Calculated properties

Ni2FePt (P4/mmm)
functional: EAM (force field)
ΔH_mix relative to NiFe (P4/mmm) and NiPt (P4/mmm): -83.97 meV atom⁻¹